Calculated properties

Calculations on Pb5GeSe6 (P-62m, #189) with PET-OMat-S (machine-learned potential) (remark: doubtful: the cell and its end members may not have kept one structure) yield an alloy formation enthalpy from the P63/mmc parent compounds PbSe and GeSe of 15.49 meV atom⁻¹.